Crystal & Case & Theory & Remark & log10 k_HPL at 100 °C (k in cm³/molecule/s) & log10 k_HPL at 200 °C (k in cm³/molecule/s) & log10 k_HPL at 300 °C (k in cm³/molecule/s) & log10 k_HPL at 400 °C (k in cm³/molecule/s) \\
\hline
MoO2F2 + Si2H6 → MoO2(SiH3)F + SiH3F (silylation, gas phase) & - & transition-state theory with Eckart tunneling on ωB97M-V//ωB97X-D3(BJ) & not checked against measurements & -32.7 & -28.8 & -26.3 & -24.5 \\
the gas-phase protolysis TaCl5 + HI → TaCl4I + HCl & - & transition-state theory with Eckart tunneling on ωB97M-V//ωB97X-D3(BJ) & this method missed its lab check on rates & -18.0 & -17.0 & -16.3 & -15.7 \\
Ti(CH3)Cl2 + HCl abstraction channel of the gas-phase H + Ti(CH3)Cl3 reaction & - & transition-state theory with Eckart tunneling on ωB97M-V//ωB97X-D3(BJ) & not checked against measurements; a far lower saddle may exist & -12.5 & -12.0 & -11.6 & -11.4 \\
gas-phase ligand exchange Pt(MeCp)(CH3)3 + SiH2Cl2 → PtH(MeCp)(CH3)2 + SiHCl2CH3 & - & transition-state theory with Eckart tunneling on PW6B95-D3(BJ)//ωB97X-D3(BJ) & not checked against measurements; part of the path wasn't followed, so the barrier may be higher & -37.2 & -32.7 & -29.8 & -27.7 \\
MoO2Cl2 + CH3 → MoO2Cl + CH3Cl (abstraction, gas phase) & - & transition-state theory with Eckart tunneling on PBE0-D3(BJ)//ωB97X-D3(BJ) & not checked against measurements & -19.3 & -17.9 & -17.0 & -16.4 \\
SiH2Cl2 + CH3 → SiHCl2 + CH4 (abstraction, gas phase) & - & transition-state theory with Eckart tunneling on ωB97M-V//ωB97X-D3(BJ) & - & -16.0 & -15.3 & -14.7 & -14.3 \\
gas-phase reaction CH3C(O)OH + Si(OCH3)(OSiH3)3 → CH3OH + Si(OSiH3)3(OC(O)(CH3)) & second reactant: a molecular model of a methoxy group; surface modeled: silica & transition-state theory with Eckart tunneling on PW6B95-D3(BJ)//ωB97X-D3(BJ) & not checked against measurements & -21.5 & -20.6 & -20.0 & -19.5 \\
gas-phase reaction MoO2Br2 + cyclo[NHSiH2NHSiH2] → MoO2(NHSiH2NHSiH2Br)Br & second reactant: a molecular model of a silazane ring of two Si; surface modeled: silicon nitride & transition-state theory with Eckart tunneling on PW6B95-D3(BJ)//ωB97X-D3(BJ) & not checked against measurements; a structure keeps a stray imaginary mode; overstated, as the saddle lies below the reactants & -15.6 & -15.7 & -15.7 & -15.6 \\
gas-phase reaction HfCl4 + Si(OH)(OSiH3)3 → Hf(OH)Cl3 + SiCl(OSiH3)3 & second reactant: a molecular model of a lone silanol; surface modeled: silica & transition-state theory with Eckart tunneling on PBE0-D3(BJ)//ωB97X-D3(BJ) & not checked against measurements; another of the model's groups binds in the highest saddle, which may lie too low; overstated, as the saddle lies below the reactants & -20.1 & -19.5 & -19.0 & -18.7 \\
gas-phase ligand exchange Pt(CH3)2(cod) + Si2H6 → PtH(CH3)(cod) + CH3SiH2SiH3 & cod: 1,5-cyclooctadiene & transition-state theory with Eckart tunneling on ωB97M-V//ωB97X-D3(BJ) & not checked against measurements; part of the path wasn't followed, so the barrier may be higher & -23.5 & -21.8 & -20.7 & -19.9 \\
protonolysis reaction AlH(CH3)2(g) + CH3OH(g) → AlH(CH3O)(CH3)(g) + CH4(g) & - & transition-state theory with Eckart tunneling on r2SCAN-D4//ωB97X-D3(BJ) & the same calculation in ωB97M-V missed its lab check on rates; overstated, as the saddle lies below the reactants & -9.7 & -10.4 & -11.0 & -11.4 \\
gas-phase abstraction Ru(EtCp)2 + OH → Ru(cyclo[C(CHCH3)CHCHCHCH])(EtCp) + H2O & - & transition-state theory with Eckart tunneling on PBE0-D3(BJ)//ωB97X-D3(BJ) & not checked against measurements; overstated, as the saddle lies below the reactants & -9.7 & -10.2 & -10.7 & -10.9 \\